{"formula": "CaGa4O7", "sg": "C2/c", "xc": "DFT-r2SCAN", "rigidity modulus [GPa]": 37, "E [GPa]": 99}
{"formula": "KBaHfNbO6", "sg": "F-43m", "xc": "DFT-r2SCAN", "rigidity modulus [GPa]": 113, "E [GPa]": 281}